Simulation summary

Y5La3S8 in #166 by r²SCAN => interband ε2 (3 eV) 1.4, interband ε2 (5 eV) 3.7
HfTi3P4 in P3m1 by r²SCAN => interband ε2 (3 eV) 13, interband ε2 (5 eV) 9.9
Pd8Ti in #139 by r²SCAN => interband ε2 (3 eV) 16, interband ε2 (5 eV) 5.0
La2Cu4Ga3Al in P-4m2 by r²SCAN => interband ε2 (0.5 eV) 69, interband ε2 (0.75 eV) 41, interband ε2 (1 eV) 29, interband ε2 (1.25 eV) 23, interband ε2 (1.5 eV) 18, interband ε2 (2 eV) 13
LaIrAl in Pnma by r²SCAN => interband ε2 (3 eV) 16, interband ε2 (5 eV) 9.7
NbTiGe2Sb2 in #99 by r²SCAN => interband ε2 (3 eV) 26, interband ε2 (5 eV) 15
Zn3Pd12W in #123 by r²SCAN => interband ε2 (0.5 eV) 82, interband ε2 (0.75 eV) 81, interband ε2 (1 eV) 52, interband ε2 (1.25 eV) 40, interband ε2 (1.5 eV) 45, interband ε2 (2 eV) 22
Co2NbSc in #123 by r²SCAN => interband ε2 (3 eV) 21, interband ε2 (5 eV) 9.2
AuV2C in #166 by r²SCAN => interband ε2 (3 eV) 12, interband ε2 (5 eV) 13
Al2Au3Cu in #12 by r²SCAN => interband ε2 (3 eV) 13, interband ε2 (5 eV) 5.7
AlZnLa2 in #25 by r²SCAN => interband ε2 (3 eV) 13, interband ε2 (5 eV) 5.7
LiPd2Pb in Fm-3m by r²SCAN => interband ε2 (3 eV) 6.5, interband ε2 (5 eV) 6.0